Simulation summary

GaAl12 (space group R-3m) was studied in r2SCAN, where its net spin moment equals 0.00 Bohr magnetons per atom.
CsLuO2 (space group P63/mmc) was studied in r2SCAN, where its net spin moment equals 0.00 Bohr magnetons per atom.
Within r2SCAN, LaAl3C3 (space group P63mc) is found to have a calculated band gap of 0.17 eV.
Ag2AuIn3O6 (space group #12) was studied in r2SCAN+rVV10, where its theoretical density equals 8.10 g cm⁻³, its E_hull (compound itself excluded from the hull) equals 8 meV per atom and its cohesive energy equals 4.19 eV per atom.
Sr5In4 (space group #12) was studied in r2SCAN, where its formation energy per atom equals -0.48 eV per atom.
Ba2Sc8Ir5Pd3 (space group #139) was studied in PBEsol, where its shear modulus equals 28 GPa and its elastic modulus (E) equals 73 GPa.
La2O2Te (lanthanum oxytelluride) (space group #139) was studied in r2SCAN+rVV10, where its shear modulus equals 38 GPa and its elastic modulus (E) equals 98 GPa.
Cu2CoMnO4 (space group #10) was studied in r2SCAN+U, where its average volume per atom equals 11.0 Å3/atom.
Within PBEsol, BaCuGeN (space group #129) is found to have a theoretical density of 6.42 g cm⁻³ and a DOS at EF of 0.43 per eV per atom.
Ir3Pd13Sb16 (space group #10) was studied in r2SCAN, where its formation energy per atom equals -0.39 eV per atom.
Within r2SCAN+rVV10, Sc2Hf5Tl2Al2C4 (space group #164) is found to have an average volume per atom of 16.9 Å3/atom.
Within r2SCAN+rVV10, K3SbO4 (space group P-1) is found to have a shear modulus of 22 GPa and an elastic modulus (E) of 57 GPa.
NaBiHf2O6 (space group #146) was studied in r2SCAN, where its bulk modulus B0 equals 121 GPa.
Within r2SCAN, AlSi2As (space group #122) is found to have a net spin moment of 0.00 Bohr magnetons per atom.
Within r2SCAN+rVV10, a (0 0 1) slab of V2O5 (vanadium(V) oxide) (space group #12) is found to have a H adsorption energy at an anion site of -0.53 eV.
A (0 0 1) slab of NiP (nickel monophosphide) (space group #61) (slab: large) was studied in BEEF-vdW, on RPBE's structures, where its E_ads(H) from BEEF-vdW equals -0.13 eV, its E_ads(S) from BEEF-vdW equals -0.23 eV and its E_ads(H) − E_ads(S) (BEEF-vdW) equals 0.10 eV.
Within r2SCANh, EuIn11Ge6Te35I (space group P1) is found to have a r²SCANh bandgap Eg of 1.18 eV.
Within r2SCAN, the (201) surface of BaCuGa (space group P213) is found to have a vacuum work function of 2.83 eV.
MgScInS4 (0 0 1) (space group #115) was studied in r2SCAN+rVV10, where its specific surface energy equals 0.66 J m⁻².
K2Mg2AsP (space group Pmma) was studied in HSE06, where its calculated band gap equals 2.19 eV.
MnAlSi (space group #43) was studied in r2SCAN, where its formation energy per atom equals -0.23 eV per atom.
Within r2SCAN+rVV10, Sr5Bi2Sb2 (space group #64) is found to have an average volume per atom of 36.1 Å3/atom.
Zn2InSbTe2 (space group #44) was studied in r2SCAN+rVV10, where its formation energy per atom equals -0.39 eV per atom.
RuOsTe4 (space group #18) was studied in r2SCAN+rVV10, where its shear modulus equals 82 GPa and its elastic modulus (E) equals 202 GPa.